We ran r²SCAN on HSE06 geometries on the C(i) defect in beta-Si3N4 (spin-1/2 center with charge +1 and roughly C1 symmetry) and found that its net spin on all the C atoms is 0.68 electrons, its net spin on all the N atoms is 0.21 electrons and its net spin on all the Si atoms is 0.11 electrons.
When gaseous Hf(SiH3)(OMe)3 (name: trimethoxo(silyl)hafnium) is calculated with binary-encounter-Bethe (BEB) theory on Hartree-Fock orbitals with an ωB97M-V threshold (remark: not checked against measurements; Hartree-Fock's electronic state may differ from DFT's), the total electron-impact ionization cross section at 10 eV is 0.337 Å², the total electron-impact ionization cross section at 12 eV is 0.861 Å², the total electron-impact ionization cross section at 15 eV is 3.07 Å², the total electron-impact ionization cross section at 20 eV is 7.27 Å², the total electron-impact ionization cross section at 30 eV is 13.9 Å² and the total electron-impact ionization cross section at 50 eV is 19.5 Å².
We ran r²SCAN+rVV10 on a single Mo adatom on W(1 ML, pseudomorphic)/Ru(0001) (remark: the added element's arrangement is assumed) and found that its distance to the nearest W atom (at its lowest site) is 2.47 Å, its height above the clean surface's outermost atom (at its lowest site) is 1.88 Å, its Bader charge (at its lowest site) is 0.04 e and its magnitude of its Hirshfeld spin moment (at its lowest site) is 0.00 μB.
We ran r²SCAN+rVV10 on t-Hf0.5Zr0.5O2 (space group P42/nmc) co-doped with 6.25% Y and 6.25% Ga on cation sites plus 3.12% compensating V_O per O site (fully relaxed, single Hf14Zr14Y2Ga2O62 SQS) (remark: the tetragonal cell is distorted, and is tetragonal only on average; the cell is held, and may deform if free) and found that its mean Born effective charge of Y is 3.96 e, its mean Born effective charge of Hf is 5.20 e, its mean Born effective charge of Zr is 5.31 e, its mean Born effective charge of Ga is 3.27 e and its mean Born effective charge of O is -2.61 e.
We ran r²SCAN-D4//ωB97X-D3(BJ) on gaseous MoCl(CO)5⁺ (triplet, cation of: pentacarbonylchloromolybdenum) (remark: the singlet is spin-contaminated, so the true gap is probably about twice this) and found that its electronic energy of the singlet relative to the triplet is 0.20 eV.
When gaseous YCp3(NH3) is calculated with PBE0-D3(BJ), the shortest Y-C distance (centre to ligand) is 2.682 Å, the longest Y-C distance (centre to ligand) is 2.739 Å, the Y-N distance (centre to ligand) is 2.497 Å, the intrinsic atomic orbital charge on the central Y is 1.18 e and the Bader charge on the central Y is 1.96 e.
We ran HSE06 hybrid DFT on vacant O site in amorphous In–Ga–Zn oxide (In:Ga:Zn = 3:2:1) (average over 3 sites, each O site surrounded by 2 In + 1 Ga) (remark: a learned potential made the glass; not checked against measurements; the RPA puts such levels lower in energy; some of its traps are shallow in r2SCAN, and may ionise in a larger cell) and found that its transition level below conduction band (+2/0) is -0.28 eV, its transition level below conduction band (+2/0, after any downhill hop at each charge) is -0.30 eV and its transition level below conduction band (+2/0, with both charges kept at one site) is -0.22 eV.
When the Ag(Si) defect in 3C-SiC (F-43m) (defect conc. 1E20/cm³, zero charge, 3 unpaired e⁻) is calculated with r²SCAN + T-matrix and Boltzmann transport (remark: this method missed its lab check; leaves out scattering by the defect's spin or reorientation), the mean phonon-defect scattering rate (2 THz) is 1.2 ns⁻¹, the mean phonon-defect scattering rate (3 THz) is 27 ns⁻¹, the mean phonon-defect scattering rate (4 THz) is 670 ns⁻¹, the mean phonon-defect scattering rate (6 THz) is 49 ns⁻¹, the mean phonon-defect scattering rate (8 THz) is 69 ns⁻¹ and the mean phonon-defect scattering rate (12 THz) is 99 ns⁻¹.
When Ce substituting for Hf at the 180° domain wall on (100) in ferroelectric orthorhombic (Pca2_1) Hf0.5Zr0.5O2 (with the tetragonal pattern reversed and the polar layers in register, cations ordered in planes that alternate along c, charge 0, defect at (0, 0, 0) of the non-polar parent's cell, one defect per 51 Å² of wall, wall moving with oxygen crossing the cation plane) is calculated with PBEsol on r²SCAN+rVV10 geometries (remark: not checked against measurements), the barrier for the same area of wall without the defect is 0.116 eV.
When the gas-phase dissociation Bi(vinyl) → Bi + C2H3 is calculated with CCSD(T)//ωB97X-D3(BJ) (remark: not checked against measurements), the bond dissociation energy at 0 K is 2.03 eV.
When the reaction Si-O + HBr → Si-Br + H-O of one molecule with one Si-O bond in P2O5-SiO2 glass with an atomic ratio Si:P of 8:1 (model composition Si32P4O74) (one typical site, d(Si–O) = 1.61 Å, ∠Si–O–Si = 162°, attacked Si coordination 4 O, leaving O coordination 2 Si, molecule not yet present) is calculated with r²SCAN+rVV10 (remark: the glass is a bond-switching model), the Bader charge of the attacked Si is 3.28 e and the Bader charge of the leaving O is -1.64 e.
When C on O's site in wurtzite ZnO (P63mc) (charge 0, Cs symmetry, local vibrational mode: the only one) is calculated with r2SCAN meta-GGA (remark: its lab check passed, but had no case like this; may lie within the host's longitudinal optical band), the harmonic wavenumber is 598 cm-1 and the harmonic wavenumber (72-site cell, one k-point) is 594 cm-1.
We ran r²SCAN ΔSCF on r²SCAN+rVV10 geometries on a surface N atom (bonded to 5 Ti, and to Si of the adsorbate; level with the adsorbate-free surface's top heavy atom; one of 2 alike) beside reacted trisilylamine (rearranged) on pristine TiN (100) facet (at a coverage of 0.86/nm²) (remark: its lab check passed, but had no case like this; other products may be lower) and found that its core-level N 1s binding energy (from the Fermi level, calibrated to one measured line) is 397.11 eV, its core-level N 1s binding-energy shift (relative to the substrate's own line) is -0.11 eV, its initial-state part of the N 1s shift (relative to the substrate's own line) is -0.24 eV and its final-state (screening) part of the N 1s shift (relative to the substrate's own line) is 0.13 eV.
When the gas-phase dissociative electron attachment e⁻ + HfF4(OH2) → HfF3(OH2)⁻ (as loosely held pieces) + F is calculated with B2GP-PLYP-D3(BJ)//ωB97X-D3(BJ) (remark: not checked against measurements), the thermochemical threshold energy at 0 K is 6.13 eV.
We ran dielectric-dependent r²SCAN hybrid on r²SCAN geometries on substitutional O on the As site at the Ga-core 90° Shockley partial in GaAs (F-43m) (Burgers vector 1/6⟨112⟩, line along ⟨110⟩, glide plane (111), core structure: glide set, with the double-period reconstruction, one defect per 16.0 Å of line) (remark: the same calculation in r2SCAN missed its lab check in Si; includes the potential of a charged line, which depends on the cell) and found that its binding energy to the dislocation (positive if they attract, charge +1) is 1.24 eV.
When the dissociation step *CNH → *NH + *C on the (111) facet of Ir is calculated with rev-vdW-DF2, the C-N distance in the transition state (breaking bond) is 1.74 Å, the magnitude of the transition state's imaginary frequency (rigid slab) is 455 cm-1, the net Bader charge on the adsorbate in the transition state is -0.75 e and the zero-point correction to the forward barrier is -0.03 eV.